First-principles data

* Co₂Si₃W (P-4m2), (001)-plane biaxial strain: -0.8%: DFT (PBEsol) elastic strain energy 2.104 meV per atom, average in-plane stress (tensile positive) -3.119 GPa